Crystal, Symmetry, System, Theory, Remark, Surface formation energy [J m-2]
MgCd2S2Se, P3m1, "(11-20) surface, 8.4 Å film", PBE, -, 0.37
PtSeTe, P3m1, "(11-20) surface, 7.8 Å film", PBEsol, -, 1.00
AsP, R3m, "(11-20) surface, 12.7 Å film", SevenNet-l3i5 (machine-learned potential), -, 0.55
InAlPSb, R3m, "(11-20) surface, 8.4 Å film", RPBE, doubtful: it includes the strain energy of another functional's geometry, 0.18
HfO2, P42/nmc, "(100) surface, 5.3 Å film", rev-vdW-DF2, doubtful: it includes the strain energy of another functional's geometry, 2.05
thorium copper silicide (ThCu2Si2), P4/nmm, "(100) surface, 8.2 Å film", PBEsol, -, 1.65
intermetallic Mo2Cr, I4/mmm, "(110) surface, 10.9 Å film", PET-OMat-S (machine-learned potential), -, 2.76
strontium copper oxide (SrCu2O3), Cmmm, "(100) surface, 3.9 Å film", PBEsol, -, 0.99